First-principles data

ωB97X-D3(BJ) gives gaseous PtOCl2 (name: dichlorooxoplatinum) (remark: a ground state's spin is unsure) a Pt Hirshfeld charge of 0.56 e, an O Hirshfeld charge of -0.12 e, a Hirshfeld charge per Cl atom of -0.22 e, a Hirshfeld atomic spin population of platinum of 0.82, a Hirshfeld atomic spin population of oxygen of 0.98 and a Hirshfeld spin on each Cl of 0.10.

ωB97X-D3(BJ) gives gaseous Pt(acac) (name: (acetylacetonato)platinum) a Pt Hirshfeld charge of 0.21 e, an acac ligand charge (Hirshfeld) of -0.21 e, a Hirshfeld atomic spin population of platinum of 0.81 and a Hirshfeld spin population on the acetylacetonato ligand of 0.19.

ωB97X-D3(BJ) gives gaseous PtS⁻ (doublet, anion of: platinum monosulfide) a Pt Hirshfeld charge of -0.44 e, a S Hirshfeld charge of -0.56 e, a Hirshfeld atomic spin population of platinum of 0.48 and a Hirshfeld atomic spin population of sulfur of 0.52.

ωB97X-D3(BJ) predicts that gaseous PtI4⁻ (doublet, anion of: platinum tetraiodide) has a Pt Hirshfeld charge of 0.15 e, a min. signed Hirshfeld charge on one I atom of -0.35 e, a most positive stockholder (Hirshfeld) charge of any I atom of -0.23 e, a Hirshfeld atomic spin population of platinum of 0.50, a min. Hirshfeld spin on one I atom of 0.03 and a max. Hirshfeld spin on any one I atom of 0.22.

ωB97X-D3(BJ) predicts that gaseous Pt(CO)2(PF3)⁻ (doublet, anion of: dicarbonyl(trifluorophosphine)platinum) has a Pt Hirshfeld charge of -0.09 e, a Hirshfeld charge per carbonyl ligand of -0.30 e, a Hirshfeld charge on coordinated phosphorus trifluoride of -0.31 e, a Hirshfeld atomic spin population of platinum of 0.22, a Hirshfeld α − β electron population per carbonyl ligand of 0.29 and a Hirshfeld spin population on the trifluorophosphine ligand of 0.21.

ωB97X-D3(BJ) gives gaseous PtO3 (name: platinum trioxide) a Pt Hirshfeld charge of 0.77 e, a Hirshfeld charge per O atom of -0.26 e, a Hirshfeld atomic spin population of platinum of 0.58 and a Hirshfeld spin on each O of 0.47.

ωB97X-D3(BJ) predicts that gaseous Pt(OH) (name: hydroxoplatinum) has a Pt Hirshfeld charge of 0.16 e, an OH group charge (Hirshfeld) of -0.16 e, a Hirshfeld atomic spin population of platinum of 0.81 and a Hirshfeld spin population on the hydroxo ligand of 0.19.

ωB97X-D3(BJ) gives gaseous Pt(MeCp)Me⁺ (doublet, cation of: methyl(methylcyclopentadienyl)platinum) a Pt Hirshfeld charge of 0.55 e, a net Hirshfeld charge on the C₅H₄Me ligand of 0.48 e, a Hirshfeld charge of the methyl ligand of -0.03 e, a Hirshfeld atomic spin population of platinum of 0.49, a Hirshfeld ρ_spin(MeCp) of 0.46 and a net Hirshfeld spin population (α − β) on Me of 0.05.